{"formula": "Si2N2O", "sg": "Cmc21", "case": "sinoite structure, axes c < b < a, in tension along [010], other stresses relaxed", "xc": "DFT (r2SCAN)", "ΔV/V0 at 30% tensile strain [%]": 11.5, "ΔV/V0 at 31.2% tensile strain [%]": 11.8, "ΔV/V0 at 31.9% tensile strain [%]": 12.4, "ΔV/V0 at 32.5% tensile strain [%]": 12.2}
{"formula": "Pd", "sg": "Fm-3m", "case": "in tension along [100], other stresses relaxed", "xc": "DFT (r2SCAN)", "remark": "a lower, probably false magnetic state was set aside; past the first instability in r2SCAN", "ΔV/V0 at 22.5% tensile strain [%]": 9.0, "ΔV/V0 at 25% tensile strain [%]": 10.6, "ΔV/V0 at 27.5% tensile strain [%]": 12.1, "ΔV/V0 at 30% tensile strain [%]": 13.7, "ΔV/V0 at 32.5% tensile strain [%]": 15.4, "ΔV/V0 at 35% tensile strain [%]": 17.1}
{"formula": "Pd2Al3", "sg": "P-3m1", "case": "D513 structure, in shear on (10-11) along [-12-10], other stresses relaxed", "xc": "DFT (r2SCAN)", "remark": "the indices depend on the axes' setting, which may be turned 180° about c from the usual one", "shear-induced dilatation at 21% shear strain [%]": 1.8}
{"formula": "Ru", "sg": "Fm-3m", "case": "in shear on (001) along [110], other stresses relaxed", "xc": "DFT (r2SCAN)", "shear-induced dilatation at 1.4% shear strain [%]": 0.0, "shear-induced dilatation at 3.5% shear strain [%]": 0.1}